Task: estimate the DFT (r2SCAN) result for Mn2AuC (#166).
Answer: shortest Mn–C distance 2.01 Å and shortest Mn–Au distance 2.78 Å